Calculated properties

Ni$_{9}$O$_{10}$Zn (P$\bar{1}$, no. 2) was studied in HSE06, where its high-frequency dielectric constant equals 5.01, its frequency of the lowest-lying optic mode at the zone centre equals 154 cm⁻¹ and its highest phonon frequency at Γ with the non-analytical term correction equals 589 cm⁻¹. Within HSE06, on the structure from r2SCAN+U, CaCo$_{2}$O$_{4}$ (I4$_{1}$/a, no. 88) is found to have a high-frequency dielectric constant of 5.56.